Computed values

- CdZn<sub>3</sub>STe<sub>3</sub> (space group Cm, No. 8): HSE06 calculated band-gap energy 1.6 eV
- MnN (space group I4/m, No. 87): HSE12 calculated band-gap energy 0.0 eV
- (010)-oriented MnPt<sub>2</sub>Zn<sub>8</sub> surface (space group Immm, No. 71), 3.5 Å thick film: HSE06 (remark: not the ground state) calculated band-gap energy 0.0 eV
- (11-20)-oriented SrSnO<sub>3</sub> surface (space group R-3c, No. 167), 5.8 Å thick film: r2SCAN+D3(BJ)-ATM calculated band-gap energy 2.4 eV [experimental value: SrSnO3 (Pnma): optical gap = 3.88 eV (298 K, direct allowed, undoped sample, UV-visible absorption)]
- (110)-oriented RuCo<sub>4</sub>Ni surface (space group Amm2, No. 38), 6.4 Å thick film: HSE06 calculated band-gap energy 0.0 eV
- (10-10)-oriented Ca<sub>2</sub>VIr<sub>3</sub> surface (space group P6<sub>3</sub>/mmc, No. 194), 9.5 Å thick film: HSE06 calculated band-gap energy 0.0 eV
- NbSnSe<sub>4</sub> (space group C2/m, No. 12), free-standing 2D crystal, 1-layer slab: r2SCAN+D3(BJ) calculated band-gap energy 0.0 eV
- MnRe<sub>3</sub>Al<sub>2</sub> (space group Amm2, No. 38): LDA calculated band-gap energy 0.0 eV